Calculations on Hf2TiS2Se4 (P-3m1, #164) with rVV10 (remark: doubtful: the average over energy may be far from the value at the Fermi level itself, and can even change the other way) yield an average DOS within approximately ±0.4 eV of the Fermi level of 0.305 states/eV per atom. With HSE06+D3(BJ), we obtain for a freestanding sheet of InBi2Se4 (R-3m, #166) (1-layer slab) an E_vac − EF of 4.89 eV. With r²SCAN, we obtain for aluminum monosulfide (Pnnm, #58) a computed band gap of 2.13 eV. Calculations on a substitutional Ti impurity at the Ge site in GeBi4Te7 (P-3m1, #164) (on 1 of 4 sublattice sites) with rVV10 (remark: doubtful: the moment doesn't fit the electron count, so bands are partly filled on this k-mesh) yield a net spin magnetization integrated over the cell of 1.733 μ_B and a largest local magnetic moment (spin contribution) of 1.278 μ_B. Calculations on the Sc5Ag4In(110) surface (P4/mmm, #123) (thickness t = 7.2 Å) with DFT-LDA (remark: doubtful: it includes the strain energy of another functional's geometry) yield a specific surface energy of 1.36 J m⁻². With GGA-PBEsol, we obtain for a neutral Ge-site vacancy (site 9 of 10) in SnGe10Si (P3m1, #156) (supercell size: 48 atoms, reference: pure elements) (remark: doubtful) an E_form of 1.92 eV. With GGA-PBEsol, we obtain for Hf substituting for V in Ta5VSn2 (P-4m2) (1 in 4) an average DOS within approximately ±0.4 eV of the Fermi level of 1.052 states/eV per atom. With SOGGA, we obtain for the (010) surface of Y6AuSe5 (C2/m) (6.1 Å film) an average DOS within approximately ±0.2 eV of the Fermi level of 0.691 states/eV per atom. Calculations on a substitutional Sn impurity at the Mn site in MnNiF6 (R-3, #148) (on 1 of 4 sublattice sites) with PBEsol+SOC yield a net spin magnetization integrated over the cell of 16.99 μ_B, a largest local magnetic moment (spin contribution) of 2.783 μ_B and a maximum magnitude of the site-projected orbital moment of 0.165 μ_B. Calculations on Nb3Co8Al (P3m1, #156) with r²SCAN yield an average DOS within approximately ±0.4 eV of the Fermi level of 1.059 states/eV per atom, a near-EF spin polarization of -29.87 % and a largest local magnetic moment (spin contribution) of 1.784 μ_B. With PET-OMat-S (machine-learned potential), we obtain for CsMnInCl6 (P312, #149) a lowest zone-center optical phonon frequency (negative if imaginary) of 42.56 cm-1. Calculations on a (100)-cut slab of K2PdS2 (thickness ~9 Å, Na replacing the outermost K atoms) with r²SCAN yield an E_vac − EF of 3.32 eV. With MS-B86bl, we obtain for Ti substituting for Si in CsCl-type RuSi (Pm-3m) (1 in 16) (remark: doubtful: it includes the strain energy of another functional's geometry) a substitution energy E_sub of -0.72 eV. With SOGGA, we obtain for SrCa3Ag3Pd (Pmm2, #25) (remark: doubtful: it includes the strain energy of another functional's geometry) a formation energy of -0.27 eV/atom. Calculations on the SnTaO3(100) surface (C2, #5) (thickness t = 7.7 Å) with HSE12 yield a computed band gap of 1.15 eV. With AM05, we obtain for a neutral Si-site vacancy (site 4 of 6) in Si8C7Ge (Pmm2, #25) (supercell size: 32 atoms, reference: pure elements) (remark: doubtful: it includes the strain energy of another functional's geometry) an E_form of 6.16 eV. With GGA-PBEsol, we obtain for the (11-20) surface of Ni5Cu (P-6m2) (6.1 Å film) a magnetic moment of 0.55 μB per atom. Calculations on the (100) surface of CdZnS2 (P-4m2) (9.8 Å film) with Stillinger-Weber (force field) yield a specific surface energy of 1.02 J m⁻². Calculations on a substitutional Pb impurity at the In site (site 3 of 3) in In6AlPSb6 (P1, #1) (on 1 of 12 sublattice sites) with HSE (remark: doubtful: it includes the strain energy of another functional's geometry) yield a substitution energy E_sub of 1.28 eV. With GGA-PBEsol, we obtain for neutral antisite Ta on the Zn sublattice (next to 12 Zn) in TaZn7 (Fm-3m, #225) (32-atom simulation cell, Ta-rich chemical potentials) (remark: doubtful) an E_form of -0.30 eV. With revTPSS, we obtain for a freestanding sheet of ordered WSe0.5Te1.5 (P21/m, #11) (1-layer slab) (remark: doubtful: it includes the strain energy of another functional's geometry) a formation energy of -0.20 eV/atom. Calculations on the (311) surface of PtIn2 (Fm-3m) (9.6 Å film) with HSE12 yield a computed band gap of 0.00 eV. Calculations on BaMgPdAl (R3m, #160) with HSE12s yield a computed band gap of 0.00 eV. With GGA-PBEsol, we obtain for a (001)-cut slab of BaNiGe (approximately 8 Å thick, indexed in the ordered unit cell, with Sn on the outermost Ge sites) an E_vac − EF of 4.25 eV.